First-principles data

| formula | symmetry | case | functional | remark | result |
|---|---|---|---|---|---|
| gaseous Sr(C5Me5)2 | - | name: bis(pentamethylcyclopentadienyl)strontium | binary-encounter-Bethe (BEB) theory on G0W0 levels//ωB97X-D3(BJ) | not checked against measurements | electron energy at the peak of the ionization cross section 68 eV |
| ScAl | Pm-3m | free-standing 0.72 nm thick (110) film, thickness of 3 atomic planes | r2SCAN | this method missed its lab check on elements' work functions | work function 4.00 eV |